First-principles data

Formula & Case & Method & Remark & Result \\
\hline
amorphous phase of In-Ga-Zn-O with 1:1:2 cation stoichiometry & O atom (bonded to 1 In and 3 Zn; 3.62 Å from the defect) at an O vacancy (charge +2; the missing O was bonded to 2 In and 1 Ga; nearest metals In at 2.2 Å, Ga at 2.5 Å, In at 2.5 Å, Zn at 3.4 Å and In at 3.9 Å) & r2SCAN meta-GGA & not checked against measurements; a learned potential made the glass; includes a lasting rearrangement of the glass; without the cell's charged background, about 0.2 eV higher per unit of positive charge; with the core hole its sign may differ & initial-state O 1s core-level shift (CLS) from the mean O binding energy in the defect-free film 0.23 eV; O 1s binding energy shift in the initial-state approximation, relative to the same atom without the defect -0.12 eV \\
beta-trisilicon tetranitride & S at the N position, on the N site with 3 Si neighbours at a mean 1.73 Å, net spin 0 μB at charge +1 and 1 μB at charge 0 & DD-r2SCAN & one charge is never the lowest (negative U); one vibration describes it poorly; the carrier changes its orbital on the way; from an extrapolated curve; such barriers missed their lab check, and real ones can be far lower & Eb,n (classical, CC diagram, q = +1 before capture) 0.01 eV \\
gaseous Zr(OH)3⁺ & singlet, cation of: trihydroxozirconium & ωB97X-D3(BJ) & - & Hirshfeld charge of the zirconium atom 1.30 e; Hirshfeld group charge of each hydroxido ligand -0.10 e \\
amorphous phase of In-Ga-Zn-O with 2:2:1 cation stoichiometry & In atom (bonded to 5 O; 2.73 Å from the defect) at interstitial H (charge +1; as a hydroxyl; nearest metals Ga at 2.3 Å, Ga at 2.5 Å, Zn at 2.6 Å, In at 2.7 Å and Zn at 3.2 Å) & r2SCAN meta-GGA & not checked against measurements; a learned potential made the glass; without the cell's charged background, about 0.2 eV higher per unit of positive charge; with the core hole its sign may differ & initial-state In 1s core-level shift (CLS) from the mean In binding energy in the defect-free film 0.14 eV; In 1s binding energy shift in the initial-state approximation, relative to the same atom without the defect 0.14 eV \\